Simulation summary

When a surface Ti atom (bonded to 7 Si, and to O of the adsorbate; level with the adsorbate-free surface's top heavy atom; one of 2 alike) beside reacted H2O2 (split into OH (on Ti) and OH (on Si and Ti)) on bare (001) surface of C54-TiSi₂ (adsorbate coverage of 0.64 per nm²) is calculated with r2SCAN+rVV10 (remark: the thin slab distorts; the surface is metastable, as it has a lower form; other products may be lower), the shortest bond length Ti-Si is 2.56 Å, the longest bond length Ti-Si is 2.88 Å and the bond length Ti-O (to the adsorbate) is 2.17 Å.